* Ca$_{4}$Al$_{3}$CrSiBO$_{14}$ in P1: r2SCAN+U bulk modulus 110 GPa
* InAl$_{3}$O$_{6}$ in Pna2$_{1}$: r2SCAN shear modulus 77 GPa, Young's modulus 200 GPa
* Lu$_{3}$GeSe$_{2}$ in Immm: r2SCAN+rVV10 net magnetic moment 0.00 μB per atom
* Cs$_{8}$AuTl$_{3}$In$_{8}$ in R-3c: r2SCAN density 5.14 g/cm³, energy above competing phases 15 meV/atom, cohesive energy 2.00 eV/atom
* tetragonal BaCu$_{2}$S$_{2}$: r2SCAN shear modulus 32 GPa, Young's modulus 84 GPa
* BaTi$_{2}$O$_{3}$F$_{4}$ in C2/m: r2SCANh calculated least direct gap 4.43 eV, calculated band gap with spin-orbit coupling 3.99 eV, density 4.45 g/cm³, energy above competing phases 55 meV/atom
* HgCd2ZnSe4 in P-42m: r2SCAN+rVV10 bulk modulus 57 GPa
* CaB$_{2}$O$_{4}$(I): HSE06 formation energy -2.81 eV per atom [experiment: formation enthalpy -2027.1 kJ/mol (298 K)]
* Mo$_{2}$O$_{3}$(11-23) in R-3c: r2SCAN surface energy 2.16 J/m²
* Bi$_{2}$O$_{5}$(111) in C2/c: r2SCAN+rVV10 surface energy 0.67 J/m²
* In$_{4}$AsP$_{3}$(211) in I-42m: r2SCAN+rVV10 surface energy 0.93 J/m²
* CaPbSe2 in P4/mmm: HSE06 assured complexity factor of the electrons in HSE06 1.7, assured density-of-states mass of the electrons in HSE06 0.10 mₑ, least vertical distance from the electrons' band to the next, near its edge, in HSE06, up to 5 eV 1.27 eV, mean mass of the heavier carrier in HSE06 0.08 mₑ